Within GGA-PBEsol, Mn₄AlC₂As in #187 is found to have a unit-cell parameter a of 2.908 Å, a lattice parameter c of 11.71 Å, a density ρ of 6.697 g/cc, a mean distance to the closest neighbouring atom of 2.101 Å and a minimum interatomic distance of 1.939 Å.
Within HSE06, neutral lithium at an interstitial site in RbAg₃CdC₆N₆ in #149 (34-atom cell, from the pure elements) (remark: doubtful: it includes the strain energy of another functional's geometry) is found to have a ΔE_f of 0.13 eV.